{"formula": "AlAsBSb", "sg": "Cm, #8", "xc": "PBEsol", "energy relative to the Pm order with 50% unlike pairs [meV/atom]": -38.62}
{"formula": "Ge2MgO4Zn", "sg": "Pm, #6", "case": "Pm-ordered, unlike-pair fraction 42%", "xc": "PBEsol", "energy relative to the Pm order with 50% unlike pairs [meV/atom]": -99.18}
{"formula": "As3Ga2In", "sg": "Pm, #6", "case": "Pm-ordered, unlike-pair fraction 44%", "xc": "LDA", "energy relative to the Pm order with 50% unlike pairs [meV/atom]": -1.985}
{"formula": "Mo4S5Se3", "sg": "Pm, #6", "case": "Pm-ordered, unlike-pair fraction 25%", "xc": "GFN1-xTB (tight binding)", "remark": "doubtful: it relaxed to a cell whose proportions differ from the given one's by over 8%", "energy relative to the Pm order with 50% unlike pairs [meV/atom]": 17.43}